Calculated properties

Calculations on Fe replacing Zn at the 180° (21-30) DW in wurtzite-phase ZnO (stepped IDB* (a kink each 2½ cells), propagating through movement of those kinks, net defect charge +1, one defect in each 89 Å² of wall) with r²SCAN+rVV10 (remark: not checked against measurements) yield a domain-wall motion barrier without the defect, for the same wall area of 0.491 eV.
Calculations on substitutional N_O defect at the (010) 180° domain wall of Pca2_1 HfO2 (with the tetragonal pattern kept and the polar layers in register, at -2% biaxial strain across the polar axis, charge -1, defect at (0.25, 0.75, 0.25) of the non-polar parent's cell, 3-fold O site, one defect per 52 Å² of wall, wall moving with oxygen staying in its cation tetrahedron) with HSE06 on r²SCAN+rVV10 geometries (remark: not checked against measurements) yield a domain-wall motion barrier without the defect, for the same wall area of 0.136 eV.
Calculations on the Al_Hf–V_O complex at the head-to-tail 90° (011) domain wall in orthorhombic Pca21 HfO2 (a twin that exchanges b and c, by the operation (a,c,b), charge +1, defect at (0.5, 0, 0.5) and (0.25, -0.25, 0.75) of the non-polar parent's cell, 3-fold O site, one defect per 74 Å² of wall, wall moving with oxygen staying in its cation tetrahedron) with r²SCAN+rVV10 (remark: not checked against measurements) yield a domain-wall motion barrier without the defect, for the same wall area of 0.069 eV.
Calculations on Li replacing Al at the 180° (10-10) DW in wurtzite-phase AlN (zigzag inversion domain boundary (IDB*), charge state q = -2, one defect per 185 Å² of wall, planar wall motion) with LDA on r²SCAN+rVV10 geometries (remark: not checked against measurements) yield a domain-wall motion barrier without the defect, for the same wall area of 5.791 eV.
With r²SCAN on r²SCAN+rVV10 geometries, we obtain for Sn replacing Zn at the 180° (21-30) DW in wurtzite-phase ZnO (stepped IDB* (a kink each 2½ cells), propagating through movement of those kinks, net defect charge +2, one defect in each 89 Å² of wall) (remark: not checked against measurements) a domain-wall motion barrier without the defect, for the same wall area of 0.486 eV.
With r²SCAN on r²SCAN+rVV10 geometries, we obtain for substitutional Mg_Hf defect at the (010) 180° domain wall of Pca2_1 HfO2 (DW type: tetragonal pattern conserved with no polar-layer offset, charge: -2, defect position in nonpolar parent cell: (0, 0, 0), DW area per defect: 53 Å², DW motion: O stays in its cation tetrahedron) (remark: not checked against measurements) a domain-wall motion barrier without the defect, for the same wall area of 0.282 eV.